Crystal & Symmetry & System & Theory & Result \\
\hline
Zn$_2$Rh$_3$Ti & P4/nmm & - & r2SCAN & shear modulus of elasticity 87 GPa; Young's modulus 229 GPa \\
In$_5$La$_3$O$_{12}$ & Ia-3d & - & r2SCAN & calculated lowest direct bandgap 2.73 eV \\
KSiB$_5$ & P4mm & - & r2SCAN & clamped-ion permittivity ε$_∞$ computed with the r2SCAN functional 6.91 \\
TaZn2Ga & P4/mmm & - & r2SCAN & shear modulus of elasticity 90 GPa; Young's modulus 225 GPa \\
Ga$_3$Zn$_5$Th$_8$Si$_{10}$ (119) & Amm2 & - & r2SCAN & surface energy 1.0 J m-2 \\
SnRb$_5$F$_4$ & I-4 & - & HSE06 & calculated lowest direct bandgap 2.61 eV; calculated band gap including spin-orbit coupling 2.55 eV \\
YCsS$_2$ & R-3m & - & r²SCAN+rVV10 & ρ$_{calc}$ 4.14 g/cm³; decomposition energy (negative if stable) -109 meV/atom; cohesive energy per atom 5.00 eV/atom \\
Hf2ZrPbB5 & Cmcm & - & r2SCAN & ΔH$_f$ -0.9 eV/atom \\
Ta$_2$HfC$_2$ & Fddd & - & r2SCAN & shear modulus of elasticity 100 GPa; Young's modulus 263 GPa \\
Sn$_4$Ca$_{12}$NaSbTe$_{18}$ & P4mm & - & r2SCAN & mean atomic volume 33 Å3/atom \\
AcGe$_2$ & Cmmm & - & r2SCAN & net magnetic moment μ 0.0 μ_B/atom \\
ZnNi$_2$Ge$_3$ (112) & C222$_1$ & spin-restricted & r2SCAN & surface energy 1.2 J m-2 \\
SnBa$_8$O$_6$ & Cmcm & - & HSE06 & calculated energy gap 0.0 eV \\
BiVS3 & Pnma & - & r²SCAN+rVV10 & ρ$_{calc}$ 5.72 g/cm³; decomposition energy (negative if stable) 13 meV/atom; cohesive energy per atom 4.18 eV/atom \\
KGdC$_2$O$_6$ & Pmc2$_1$ & - & r2SCAN & incompressibility 61 GPa \\
Rb2LaSb4O12F & R-3 & - & r²SCAN+rVV10 & ρ$_{calc}$ 5.25 g/cm³; cohesive energy per atom 4.67 eV/atom \\